Computed values

DFT-PBE run on 8H-ZnS, +1.5% uniaxial strain along [0001] finished: static k value = 9.5; vs expt.: unstrained ZnS (phase not stated): static permittivity 8.7 (polycrystal, static (0 Hz))
PBE+U run on InCrF5 [Cmcm] finished: cell volume per atom = 15.8 Å³ per atom
DFT-PBE run on ordered Sn0.75Ge0.25O [Cm], at 3 GPa finished: computed energy band gap = 1.18 eV
DFT-r2SCAN run on rhombohedral KNbO3 (remark: doubtful) finished: harmonic mean of the directional hole effective masses = 1.691 m_e
PBE+D3(BJ) run on ordered MoReS2.5Se1.5 [Pm], +0.8% uniaxial strain along [010] finished: lattice parameter a = 5.514 Å, length of lattice vector b = 3.177 Å, c-axis lattice parameter = 12.30 Å, calculated density = 7.411 g/cm^3, mean distance to the closest neighbouring atom = 2.423 Å, smallest first-neighbour distance of molybdenum = 2.386 Å
MACE-MPA-0+D3(BJ) (machine-learned potential) run on Ti2Si2N4SO [Cm], -0.5% biaxial strain in the (001) plane finished: cell volume per atom = 12.9 Å³ per atom
revPBE run on MgNb2O6 [P2/c] finished: harmonic mean of the directional hole effective masses = 3.224 m_e
DFT-PBEsol run on ordered Mg0.25Cd0.5Hg0.25Se [Cm] finished: cell volume per atom = 27.9 Å³ per atom